DFT results

We ran PBEsol on Si2CGe [R3m] and found that its mean atomic volume is 14.9 Å3/atom.

We ran SevenNet-l3i5 (machine-learned potential) on In2GaAlO6 [Cm] and found that its mean atomic volume is 12.4 Å3/atom.